Cs2PoCl6 [Fm-3m] | r2SCAN+rVV10 | volume: 31.8 Å³/atom
LiLa2BiI6 [Cm] | r2SCAN+D4 | energy of formation: -1.50 eV/atom
AgSnF6 [I4/mmm] | DFT (r2SCAN) | energy of formation: -2.14 eV/atom
Na14Mn2O9 [P-3] | DFT (r2SCAN) | energy of formation: -1.48 eV/atom
Np2MoO7 [Cmcm] | DFT (r2SCAN) | density: 7.30 g/cm³ | energy above competing phases: 67 meV/atom | cohesive energy: 6.40 eV/atom
lithium tungsten oxide (Li2WO4) [P2_1/c] | hybrid DFT (HSE06) | energy of formation: -2.27 eV/atom; vs experiment: Li2WO4 (trigonal, R-3): formation enthalpy = -1604 kJ/mol
YCuAl [P-62m] | DFT-PBE | bulk modulus: 83 GPa
BaSrP4N8 [Imm2] | DFT (r2SCAN) | net moment: 0.00 μB/atom
Na2ZrGe2O7 [C2/c] | DFT (r2SCAN) | density: 4.22 g/cm³ | energy above competing phases: -3 meV/atom | cohesive energy: 5.34 eV/atom
CsCo3Te3 [P6_3/m] | r2SCAN+rVV10 | energy of formation: -0.31 eV/atom
BaGe2S4 [C2/m] | DFT (r2SCAN) | energy of formation: -0.88 eV/atom
Bi2HgSe4 [C2/m] | r2SCAN+rVV10 | shear modulus: 13 GPa | Young's modulus: 34 GPa